First-principles data

When diffusion of the pair of substitutional O and a vacancy on N sites along the Σ17 (410)[001] symmetric tilt grain boundary in rock-salt TiN is calculated with PBEsol (remark: not checked against measurements), the defect segregation energy with respect to bulk TiN (negative = bound) is -0.33 eV.